Calculated properties

compound; symmetry; functional; average distance from the Hg site to its 12 nearest neighbors [Å]
Ni4HgSb; C2/m; r2SCAN; 2.734